First-principles data

| formula | system | theory | remark | quadrupole coupling C_Q of ¹⁷O [MHz] |
|---|---|---|---|---|
| amorphous-phase InGaZnO4 | O atom (bonded to 2 In and 1 Zn; to 2 In and 2 Zn without the defect; 2.66 Å from the defect) at an O vacancy (charge +2; the missing O was bonded to 3 In and 1 Ga; nearest metals In at 2.2 Å, Ga at 2.4 Å, In at 2.4 Å, In at 2.6 Å and Ga at 3.4 Å) | HSE06 on r²SCAN geometries | such values missed their lab check; a learned potential made the glass | 3.64 |